DFT results

crystal & space group & theory & remark & E$_{form}$ [eV atom⁻¹] \\
\hline
Ni$_2$KS$_2$ & #139 & MS-PBEl & doubtful: it includes the strain energy of another functional's geometry & -0.50 \\
Sc$_3$O$_4$Br & #123 & DFT (PBEsol) & - & -3.18 \\
ZnNi$_6$Ti & #187 & SevenNet-l3i5 (machine-learned potential) & - & -0.32 \\
InBi$_2$Se$_4$Cl & #12 & DFT (PBEsol) & - & -0.53 \\